Ta6O13(TeO3)2 [P6_3/m]
functional: r2SCAN+rVV10
calculated energy gap of an isolated layer including spin–orbit effects: 3.52 eV